formula; symmetry; theory; result
Sc2ZrNbGe2; P-4m2; DFT (PBEsol); lowest optical phonon frequency at Γ (imaginary shown as negative) 116.8 1/cm
AlGaTe3; Cc; HSE12s; lowest optical phonon frequency at Γ (imaginary shown as negative) 38.02 1/cm
ordered Cd0.25Zn0.75Se; R3m, no. 160; r2SCAN meta-GGA; "lowest optical phonon frequency at Γ (imaginary shown as negative) 33.63 1/cm; average κL at room temperature 6.831 W/(m·K); κph(300 K) perpendicular to the c axis 7.737 W/(m·K); mean phonon thermal conductivity κph at room temperature, excluding phonon-isotope scattering 7.076 W/(m·K)"
Sr-Pd-Cd compound SrPdCd4; P-6m2, no. 187; HSE06 hybrid DFT; lowest optical phonon frequency at Γ (imaginary shown as negative) 46.56 1/cm